Simulation summary

Crystal  Space group  System  Functional  Remark  Result
InGaZnO$_{4}$ (amorphous, quench rate = 3 K/ps)  -  O atom (bonded to 1 In, 1 Ga and 2 Zn; 3.68 Å from the defect) at interstitial H (charge +1; as a hydroxyl; nearest metals Zn at 2.5 Å, In at 2.6 Å, Ga at 2.9 Å, Zn at 2.9 Å and Zn at 3.1 Å)  r²SCAN  not checked against measurements; a learned potential made the glass; includes a lasting rearrangement of the glass; without the cell's charged background, about 0.2 eV higher per unit of positive charge; with the core hole its sign may differ  O 1s binding energy shift without final-state effects, relative to the O average in the defect-free film 0.64 eV; initial-state chemical shift of the O 1s XPS binding energy from the same atom's defect-free value 0.01 eV
a free-standing (010) film of 12 cation layers cut from polar orthorhombic (Pca21) Hf0.5Zr0.5O2  -  polar axis c, Hf and Zr in alternate planes, bare  r²SCAN+rVV10  not checked against measurements  effective coordination number (ECN) in cation layer 1 from the surface, top and bottom averaged 5.4; effective coordination number (ECN) in cation layer 2 from the surface, top and bottom averaged 6.8; effective coordination number (ECN) in cation layer 3 from the surface, top and bottom averaged 6.8; effective coordination number (ECN) in cation layer 4 from the surface, top and bottom averaged 6.8; effective coordination number (ECN) in cation layer 5 from the surface, top and bottom averaged 6.8; effective coordination number (ECN) in cation layer 6 from the surface, top and bottom averaged 6.8
low quartz (silica)  -  C dopant on a Si site adjacent to an O vacancy (C$_{\mathrm{Si}}$–V$_{\mathrm{O}}$), charge +1, spin 1/2, about C1 symmetry, nucleus: O with 2 Si at 1.61 to 1.62 Å, 1.62 Å from the atom with the most spin  r²SCAN on HSE06 geometries  this charge is never the stable one; in a test radical the isotropic part was over 25% off the all-electron value  ¹⁷O Fermi contact term -52.8 MHz; anisotropic ¹⁷O hyperfine coupling constant b (A∥ = a + 2b) -13.3 MHz
non-crystalline Si$_{3}$N$_{4}$ with 4.3 surface NH$_{2}$ and 4.3 surface NH per square nanometer  -  reaction N-H* + Hf(NMe2)4 → N-Hf(NMe2)3* + HNMe2 (Hf(NMe2)4 = tetrakis(dimethylamido)hafnium) at a full inhibitor layer of acetic acid (bound by AcOH + NH2* → C2H3O2* + NH3; 4.3 per nm²), less one molecule per cell,, A = 1.16 nm², P = 10 Pa  transition-state theory on HSE06-D3(BJ)//r²SCAN+rVV10  not checked against measurements; its edge-sharing tetrahedra may be unusually reactive; one patch of a glass that a learned potential made; the slab has a lower form; with estimated vibrations  Arrhenius activation energy for reaction from the adsorbed state (250 °C) 1.29 eV; lg(k/s⁻¹) for the reaction starting from the adsorbed state, 250 °C 0.7; log10 of the reverse rate constant in s⁻¹ at 250 °C 4.6; decadic logarithm of the reaction probability per incident molecule at 250 °C -11.2
reaction Ru(dmpd)2(g) + 14 NH3(g) → Ru(s) + 14 HCN(g) + 25 H2(g)  -  dmpd: 2,4-dimethylpentadienyl  ωB97M(2) with measured sublimation enthalpies  the same calculation in ωB97M-V missed its lab check  reaction enthalpy ΔH at T = 298 K 25.44 eV
Os$_{2}$Al$_{3}$  I4/mmm  exchange of a host Al atom with a neighboring Al vacancy, initial site Al 2a, final site Al 4e, jump distance 2.78 Å, jump vector [0, 0, 0.2] in crystal coordinates  LAK + a wind-force scattering model  the same calculation in r2SCAN missed its lab check; its sign is often wrong in transition metals  K (= Z*$_{w}$·ρ, j ∥ jump direction, negative along the electron flow) -137 μΩ-cm
bare (0001) surface of α-Al$_{2}$O$_{3}$  -  reaction CCTBA → CO* + C11H10Co2O5* (dissociative adsorption), cell cross-section 1.37 nm² parallel to the surface  r²SCAN+rVV10  -  net charge of the reacting O atom from Bader analysis of the transition state -1.63 e; net charge of the reacting Al atom from Bader analysis of the transition state 2.56 e; net charge of the reacting Co atom from Bader analysis of the transition state 0.72 e; net charge of the reacting C atom from Bader analysis of the transition state 1.04 e
otherwise uncovered silicon (001) surface with 2×1 periodicity  -  reaction PH2* → PH* + H* (decomposition of an adsorbed fragment; the group's H moves to a surface Si atom that is three or more bonds from its site, and its P atom bonds to a surface Si atom that is bonded to its site) at neighbouring atoms of two dimers in one row (Si-PH2 and Si-H), cell cross-section 2.36 nm² parallel to the surface  rev-vdW-DF2//r²SCAN+rVV10  not checked against measurements; a state with two lone dangling bonds may have a lower, spin-polarized form; the reference surface isn't in its lowest form  reaction energy, E(products) − E(reactants) -1.15 eV
CH$_{3}$NH$_{2}$ adsorbed on the Mo (110) facet  -  -  rev-vdW-DF2  -  shortest N–Mo bond length between adsorbate and surface 2.30 Å; intra-adsorbate C–H bond length 1.10 Å; intra-adsorbate C–N bond length 1.48 Å; intra-adsorbate N–H bond length 1.03 Å
Si$_{3}$Ge (P-4m2) with a substitutional In concentration of 1.9×10²⁰/cm³ (1.56% of Ge lattice sites)  -  ordered alloy supercell, periodic charge-neutral doping, pristine r2SCAN lattice constants, SOC not included  LAK on r²SCAN geometries  not checked against measurements  hole–dopant scattering potential (rms matrix element × cell volume) for states 0.40 Å⁻¹ apart and 0.08 eV from the band edge 360 eV Å³
non-crystalline HfO$_{2}$ with 6.7 surface OH groups per square nanometer  -  reaction O-[C3H9Si]* + HfCl4 → O-HfCl3* + [C3H9Si]Cl at a full inhibitor layer of (dimethylamino)trimethylsilane (bound by SiMe3(NMe2) + H* → SiC3H9* + C2H7N; 2.5 per nm²), cell footprint 1.19 nm²  r²SCAN+rVV10  one patch of a glass that a learned potential made  q$_{B}$(reacting O, TS) from Bader charge analysis -1.34 e; q$_{B}$(reacting Si, TS) from Bader charge analysis 2.83 e; q$_{B}$(reacting Hf, TS) from Bader charge analysis 2.58 e; q$_{B}$(reacting Cl, TS) from Bader charge analysis -0.69 e
H2 adsorbed on bare bixbyite In2O3(111)  -  coverage 0.56 per nm², intact  ωB97M-V//r²SCAN+rVV10  -  adsorbate binding energy E$_{b}$ (more negative = stronger binding) -0.15 eV
a-GaZnO (Ga:Zn = 2:1)  -  O atom (neighbours Ga at 1.81 Å (which has 4 O), Zn at 1.91 Å (4 O), Zn at 1.96 Å (5 O); 5.08 Å from the defect) at interstitial H (charge 0; as H on metal; nearest metals Zn at 1.7 Å, Zn at 1.8 Å, Zn at 2.1 Å, Ga at 3.3 Å and Ga at 3.5 Å)  HSE06 on r²SCAN geometries  a learned potential made the glass; this form is never the stable one in HSE06  oxygen-17 isotropic hyperfine coupling (HFC) -18.0 MHz; principal value of A(¹⁷O) with the smallest magnitude -5.0 MHz; principal value of A(¹⁷O) with the second-largest magnitude -5.4 MHz; principal ¹⁷O hyperfine coupling constant of largest magnitude -43.7 MHz
atomic iodine overlayer on the cobalt (0001) surface  -  0.85 nm² of surface per periodic cell  rev-vdW-DF2  not checked against measurements  average formation energy per adsorbate with respect to I2 gas, 1.2 adsorbates/nm² -2.14 eV; average formation energy per adsorbate with respect to I2 gas, 2.4 adsorbates/nm² -2.13 eV; average formation energy per adsorbate with respect to I2 gas, 3.5 adsorbates/nm² -2.14 eV; average formation energy per adsorbate with respect to I2 gas, 4.7 adsorbates/nm² -2.15 eV; average formation energy per adsorbate with respect to I2 gas, 5.9 adsorbates/nm² -1.95 eV; average formation energy per adsorbate with respect to I2 gas, 7.1 adsorbates/nm² -1.75 eV
[Pb(H$_{2}$O)$_{6}$]²⁺ + C$_{3}$H$_{4}$N$_{2}$ = [Pb(C$_{3}$H$_{4}$N$_{2}$)(H$_{2}$O)$_{3}$]²⁺ + 3 H$_{2}$O (aqueous)  -  ligand, in any protonation state: imidazole  PBE0-D3(BJ)/SMD//B3LYP-D4 with 12 explicit outer waters  the same calculation in ωB97M-V/SMD missed its lab check; the method's mean absolute error on like measurements is 2.2 log units  decadic logarithm of the complexation constant at 25 °C 3.0
single Ag adatom on a WSe$_{2}$ monolayer  -  -  HSE06//r²SCAN+rVV10  the same calculation in r2SCAN+rVV10 missed its lab check on barriers  E$_{a}$ for hopping along the fast-diffusion direction 0.041 eV
the reaction MoO2* → MoO* + O* on Si-terminated tetragonal MoSi2(112) precovered with 12.1 O per nm²  -  1.24 nm² cell  harmonic transition-state theory on rev-vdW-DF2  this method missed its lab check on clean surfaces' barriers; the surface itself rearranges; the layer rearranges into a higher form than its reference, and a lower one may exist; an adsorbed atom has sunk below the surface; the layer has a lower arrangement that the search missed; may include a further rebuilding of the surface; the products may have a lower form, or attract  300 °C reverse rate constant per site at unit coverages, log10(k/s⁻¹) 6.0
the gas-phase dissociation TiMeF → TiF + CH3  -  -  CCSD(T)//ωB97X-D3(BJ)  not checked against measurements  BDE(0 K) 2.85 eV
gas-phase bond fission of SiClI yielding SiI + Cl  -  -  r²SCAN-D4//ωB97X-D3(BJ)  not checked against measurements  BDE(0 K) 4.28 eV
3C-silicon carbide  -  Fe dopant on a Si site (Fe$_{\mathrm{Si}}$), global-minimum configuration found for each charge state  HSE  not checked against measurements  relaxation volume in charge state -1 with the Fermi level at the valence band maximum 4.7 Å3; relaxation volume at charge -1, Fermi level at the bottom of the conduction band 5.1 Å3; change in formation energy per unit tensile biaxial strain in the (001) plane for charge state -1 with the Fermi level at the valence band maximum -90 meV/%; formation energy change per unit tensile strain under [110] uniaxial stress, q = -1, E$_{F}$ at the valence band maximum -48 meV/%
wurtzite GaN  P63mc  Gd on Ga's site, neutral  HSE06 (partly with r²SCAN force constants) + T-matrix  not checked against measurements; from a small supercell, whose images affect the defect strongly  frequency of resonant phonon scattering 2.6 THz
a-In–Ga–Zn–O with cation ratio In:Ga:Zn = 4:2:3  -  O atom (neighbours Zn at 1.99 Å (which has 4 O), In at 2.20 Å (5 O), In at 2.21 Å (6 O), In at 2.28 Å (6 O)), non-defective cell, melt-quench realization 4  LAK ΔSCF on r²SCAN geometries  not checked against measurements; a learned potential made the glass  O 1s core-level binding energy shift relative to the O average in the defect-free film -0.44 eV
copper dialuminide (CuAl$_{2}$)  I4/mcm  V_Cu–H complex, H at a site neighboring 2 Al  PBEsol on rescaled r²SCAN geometries  not checked against measurements; a site further from the vacancy may bind it more  binding energy of interstitial hydrogen to the vacancy excluding ZPE (positive for attraction) -0.01 eV; E$_{b}$(H–vacancy) for interstitial H (positive = bound, incl. r²SCAN ZPE) -0.01 eV
Pt on graphene (one adsorbed atom)  -  -  transition-state theory on PBEsol with r²SCAN+rVV10's prefactor  the same calculation in r2SCAN+rVV10 missed its lab check on barriers; only a scale, as the barrier is under 3 kT  surface-diffusion hop rate per path, lowest-barrier direction, 400 °C 1.3e+11 s⁻¹